Calculated properties

MACE-MPA-0 (machine-learned potential) run on Al2 U1 in Fd-3m, #227 finished: lowest optical phonon at the zone centre (negative if imaginary) = 53.97 cm⁻¹
PBEsol run on LaIrSn2 in Cmcm, on the lattice of LaIrGa2 finished: density of states within about 0.2 eV of the Fermi level = 0.411 states/eV per atom
HSE06 run on Hf2TaVCr8 in P-4m2 finished: energy of formation = 0.68 eV per atom
PBEsol run on O5 Ta1 W1 in C2/c, #15 finished: energy of formation = -2.43 eV per atom
TM run on Co2 Hf1 Pt2 Zn2 Zr1 in P-4m2, #115, in the unit cell of HfZrCo2Ni2Zn2 finished: density of states within about 0.2 eV of the Fermi level = 0.298 states/eV per atom, spin polarisation near the Fermi level = 81.13 %, largest spin moment on one atom = 1.021 μB
PET-OMat-S (machine-learned potential) run on Ag2 Pd1 Zn2 in R-3m, #166 finished: energy of formation = -0.22 eV per atom
v2-sregTM run on As2 In5 N3 in R3m, #160 finished: density of states within about 0.2 eV of the Fermi level = 0.151 states/eV per atom
PBEsol run on Al2 Mg1 Ni5 in I4/mmm, #139, in the unit cell of MgPt5Al2 (remark: doubtful: the average over energy may be far from the value at the Fermi level itself, and can even change the other way) finished: density of states within about 0.2 eV of the Fermi level = 0.736 states/eV per atom